DFT results

Within DFT-r2SCAN, PaCuSi [P63/mmc] is found to have a formation energy of -0.5 eV per atom. hulsite (Fe3O2(BO3)) was studied in r²SCAN+U, where its formation energy equals -1.9 eV per atom. Within r²SCAN+rVV10, Cs2MnCl4F2 [I4/mmm] is found to have a formation energy of -2.2 eV per atom. Within r²SCAN+U+rVV10, MnFe3O5 [Cmcm] is found to have a formation energy of -1.7 eV per atom. Gd(OH)2Cl·H2O [C2/m] was studied in r²SCAN+rVV10, where its formation energy equals -1.9 eV per atom. Within r²SCAN+U, CuNiFe4O8 [C2/m] is found to have a formation energy of -1.5 eV per atom. Within DFT-r2SCAN, VTcO4 [I41md] is found to have a formation energy of -2.1 eV per atom. Within DFT-r2SCAN, Nb2Co3Ni [P63/mmc] is found to have a formation energy of -0.1 eV per atom. Within r²SCAN+rVV10, FeBr2F [P42/mmc] is found to have a formation energy of -1.3 eV per atom. Within DFT-r2SCAN, Zr2AlSi2 [P4/mbm] is found to have a formation energy of -0.7 eV per atom. Within DFT-r2SCAN, MgScS2 [I41/amd] (no spin) is found to have a formation energy of -1.8 eV per atom. Within DFT-r2SCAN, Ca2YRuO6 [P1] is found to have a formation energy of -2.7 eV per atom. Within DFT-r2SCAN, ZnS2O7 [P21/c] is found to have a formation energy of -1.4 eV per atom. Within DFT-r2SCAN, LaRh4In4 [I4/mmm] is found to have a formation energy of -0.6 eV per atom. Na3MnCl6 [P21/c] was studied in r²SCAN+U, where its formation energy equals -1.7 eV per atom. Within r²SCAN+rVV10, CsC3N3Se3 [C2/c] is found to have a formation energy of 0.1 eV per atom. Within r²SCAN+U, K3V4F13 [I4/mmm] is found to have a formation energy of -3.1 eV per atom. Within r²SCAN+U, NaVWCl6 [P312] is found to have a formation energy of -1.4 eV per atom. NdYOs3Si3 [P4/nmm] (no spin) was studied in DFT-r2SCAN, where its formation energy equals -0.7 eV per atom. Within r²SCAN+rVV10, KRh3Te3 [P31m] is found to have a formation energy of -0.3 eV per atom. Within DFT-PBEsol, AgAuS [Pbcm] is found to have a formation energy of 0.0 eV per atom. Within DFT-r2SCAN, SiB4O5N2 [Imm2] is found to have a formation energy of -2.1 eV per atom. LaPt2Ga [Cmcm] was studied in DFT-PBE, where its formation energy equals -1.0 eV per atom. Na3Pu2F12 [P1] was studied in DFT-r2SCAN, where its formation energy equals -3.4 eV per atom. Li2YAu4 [I4/mmm] was studied in DFT-r2SCAN, where its formation energy equals -0.7 eV per atom. Within DFT-r2SCAN, KNiSn3 [Pm-3m] is found to have a formation energy of 0.1 eV per atom. Within DFT-r2SCAN, ErZnF5 [C2/c] is found to have a formation energy of -3.6 eV per atom. LiOH [P4mm] was studied in r²SCAN+rVV10, where its formation energy equals -1.6 eV per atom. In experiments on LiOH (P4/nmm), the formation enthalpy is -487.23 kJ/mol (298 K). Y2OCl4 [P21/m] was studied in r²SCAN+rVV10, where its formation energy equals -3.0 eV per atom. BaPdF4 [I4/mcm] was studied in r²SCAN+rVV10, where its formation energy equals -2.8 eV per atom. Within DFT-r2SCAN, MgF2 [Fd-3m] is found to have a formation energy of -3.6 eV per atom. In the lab, MgF2 (P42/mnm) shows a formation enthalpy of -1123.4 kJ/mol (298 K). Ag3Ti3I14 [P1] was studied in r²SCAN+rVV10, where its formation energy equals -0.6 eV per atom.